| Crystal | Symmetry | Case | Functional | Remark | Result | experiment |
|---|---|---|---|---|---|---|
| B2NP | I-42d | +1% biaxial strain in the (110) plane | DFT (PBEsol) | - | directional harmonic mean hole mass ⟨1/mh*⟩⁻¹ 0.601 m₀; Hill-averaged shear modulus GH 218.5 GPa; E_VRH 496.3 GPa; E(ε) − E(0) 3.163 meV per atom; average in-plane stress (tensile positive) 5.973 GPa | - |
| antifluorite Li2Se | Fm-3m | -1.6% uniaxial strain along [001] | DFT (PBE) | - | directional harmonic mean hole mass ⟨1/mh*⟩⁻¹ 0.573 m₀; E(ε) − E(0) 0.884 meV per atom; axial stress under uniaxial loading (tensile positive) -0.952 GPa | - |
| barium carbonate | R3m | under uniaxial strain of +4.5% in the [0001] direction, other dimensions fixed | DFT (PBEsol) | doubtful | directional harmonic mean hole mass ⟨1/mh*⟩⁻¹ 2.460 m₀ | - |
| magnesium zinc telluride (MgZnTe2) | P-4m2 | - | DFT (PBEsol) | - | directional harmonic mean hole mass ⟨1/mh*⟩⁻¹ 0.280 m₀ | - |
| ScAlGaN3 | P3m1 | - | DFT (PBEsol) | - | directional harmonic mean hole mass ⟨1/mh*⟩⁻¹ 0.692 m₀; Hill-averaged shear modulus GH 144.0 GPa; E_VRH 357.9 GPa; elastic stiffness c11 471.0 GPa; elastic stiffness c12 131.4 GPa | - |
| LuO8P2Sc | I-4m2 | - | AM05 | - | directional harmonic mean hole mass ⟨1/mh*⟩⁻¹ 2.646 m₀; mixing enthalpy with respect to I41/amd LuPO4 and I41/amd ScPO4 8.848 meV per atom | - |
| cubic boron nitride | - | - | PBE+D3 | - | directional harmonic mean hole mass ⟨1/mh*⟩⁻¹ 0.523 m₀ | - |
| cubic boron arsenide | - | - | BLYP | - | directional harmonic mean hole mass ⟨1/mh*⟩⁻¹ 0.237 m₀ | - |
| hexagonal sodium antimonide | - | - | DFT (PBEsol) | - | directional harmonic mean hole mass ⟨1/mh*⟩⁻¹ 0.179 m₀; Hill-averaged shear modulus GH 12.71 GPa; E_VRH 31.60 GPa; elastic stiffness c11 43.31 GPa; elastic stiffness c12 15.51 GPa; elastic stiffness c13 4.67 GPa | - |
| zinc telluride | - | at 0.5 gigapascals | DFT (LDA) | - | directional harmonic mean hole mass ⟨1/mh*⟩⁻¹ 0.186 m₀ | ZnTe (F-43m) at ambient pressure: hole mass 0.68 m_e |
| fluorite-type barium fluoride | - | at 7.5 gigapascals | LAK | doubtful | directional harmonic mean hole mass ⟨1/mh*⟩⁻¹ 3.219 m₀ | - |
| antifluorite rubidium sulfide | Fm-3m | ε_[001] = +1.5%, uniaxial | DFT (r2SCAN) | doubtful | directional harmonic mean hole mass ⟨1/mh*⟩⁻¹ 2.803 m₀ | - |
| scandium gallium nitride (ScGaN2) | P3m1 | - | DFT (PBEsol) | - | directional harmonic mean hole mass ⟨1/mh*⟩⁻¹ 2.332 m₀; Hill-averaged shear modulus GH 58.25 GPa; E_VRH 155.5 GPa; elastic stiffness c11 259.2 GPa; elastic stiffness c12 121.0 GPa | - |
| BGeLiS4 | I-4 | - | DFT (PBEsol) | - | directional harmonic mean hole mass ⟨1/mh*⟩⁻¹ 0.689 m₀; Hill-averaged shear modulus GH 22.59 GPa; E_VRH 57.88 GPa; elastic stiffness c11 73.80 GPa; elastic stiffness c12 16.84 GPa | - |
| niobium iron arsenide (NbFeAs) | F-43m | - | DFT (PBEsol) | - | directional harmonic mean hole mass ⟨1/mh*⟩⁻¹ 0.897 m₀; Hill-averaged shear modulus GH 103.4 GPa; E_VRH 266.2 GPa; elastic stiffness c11 356.4 GPa; elastic stiffness c12 135.2 GPa | - |
| wolframite-type indium tantalate | - | - | AM05 | - | directional harmonic mean hole mass ⟨1/mh*⟩⁻¹ 1.998 m₀ | - |
| sodium chloride | - | - | DFT (PBE) | - | directional harmonic mean hole mass ⟨1/mh*⟩⁻¹ 1.352 m₀ | - |
| β-lithium antimonide | - | strained +5.4% in shear between [001] and [110] | PBEsol+D3(BJ) | - | directional harmonic mean hole mass ⟨1/mh*⟩⁻¹ 0.276 m₀; E(ε) − E(0) 8.762 meV per atom; shear stress τ 3.255 GPa | - |
| ilmenite-type MgGeO3 | R-3 | - | DFT (r2SCAN) | - | directional harmonic mean hole mass ⟨1/mh*⟩⁻¹ 1.931 m₀ | - |
| B3NP2 | Imm2 | - | mBJ | - | directional harmonic mean hole mass ⟨1/mh*⟩⁻¹ 0.335 m₀ | - |
| BGaP2 | R3m | - | optB88-vdW | - | directional harmonic mean hole mass ⟨1/mh*⟩⁻¹ 0.265 m₀ | - |
| 3C-SiC | F-43m | +2% uniaxial strain along [110], other dimensions held | PBE+D3 | doubtful | directional harmonic mean hole mass ⟨1/mh*⟩⁻¹ 0.492 m₀; E(ε) − E(0) 6.183 meV per atom; axial stress under uniaxial loading (tensile positive) 9.400 GPa | unstrained SiC (3C, F-43m): hole mass 0.45 m_e |
| antifluorite sodium telluride | - | (001) biaxial strain, ε = -0.8% | DFT (PBEsol) | - | directional harmonic mean hole mass ⟨1/mh*⟩⁻¹ 0.615 m₀; E(ε) − E(0) 0.809 meV per atom; average in-plane stress (tensile positive) -0.308 GPa | - |
| rock-salt sodium bromide | - | (110) biaxial strain, ε = -0.5% | DFT (PBEsol) | - | directional harmonic mean hole mass ⟨1/mh*⟩⁻¹ 0.952 m₀; E(ε) − E(0) 0.176 meV per atom; average in-plane stress (tensile positive) -0.204 GPa | - |
| B2 cesium bromide | - | - | r2SCAN+D3(BJ) | doubtful | directional harmonic mean hole mass ⟨1/mh*⟩⁻¹ 1.176 m₀ | - |
| AlB2N2P | P3m1 | - | DFT (r2SCAN) | doubtful | directional harmonic mean hole mass ⟨1/mh*⟩⁻¹ 0.367 m₀ | - |
| magnesium zinc oxide (MgZn2O3) | I-4m2 | ε_[001] = +4.5%, uniaxial | GLLB-SC | - | directional harmonic mean hole mass ⟨1/mh*⟩⁻¹ 0.878 m₀ | - |
| C2HfSi | P3m1 | - | DFT (PBEsol) | - | directional harmonic mean hole mass ⟨1/mh*⟩⁻¹ 0.930 m₀; Hill-averaged shear modulus GH 62.57 GPa; E_VRH 167.5 GPa; elastic stiffness c11 288.6 GPa; elastic stiffness c12 103.0 GPa | - |
| Cl3HK4 | Pm-3m | - | DFT (PBEsol) | - | directional harmonic mean hole mass ⟨1/mh*⟩⁻¹ 4.067 m₀; Hill-averaged shear modulus GH 10.27 GPa; E_VRH 25.98 GPa; highest Γ-point phonon frequency of the simulation cell 376.9 cm^-1; mixing enthalpy with respect to Fm-3m KCl and Fm-3m KH 19.40 meV per atom; Poisson's ratio νH in the Hill approximation 0.265 | - |
| rock-salt SrS | Fm-3m | - | DFT (r2SCAN) | - | directional harmonic mean hole mass ⟨1/mh*⟩⁻¹ 0.573 m₀ | - |
| indium scandium nitride (InScN2) | P3m1 | - | DFT (PBE) | doubtful | directional harmonic mean hole mass ⟨1/mh*⟩⁻¹ 0.588 m₀ | - |
| scandium aluminum nitride (ScAlN2) | P3m1 | - | DFT (PBEsol) | doubtful | directional harmonic mean hole mass ⟨1/mh*⟩⁻¹ 7.856 m₀ | - |